DFT results

Q: What does GGA-PBEsol give for Mg3ScB8 (space group P6/mmm) (remark: doubtful)?
A: The elastic modulus C$_{12}$ is 45.84 GPa.

Task: estimate the GGA-PBEsol result for the Ir-Pt-Ag compound IrPtAg$_2$ (space group P4/mmm).
Answer: elastic modulus C$_{12}$ 146.1 GPa, elastic modulus C$_{13}$ 167.9 GPa, elastic modulus C$_{33}$ 229.6 GPa, elastic modulus C$_{44}$ 56.92 GPa, largest on-site spin moment 0.262 Bohr magnetons and free-carrier plasma energy averaged over all directions 6.498 eV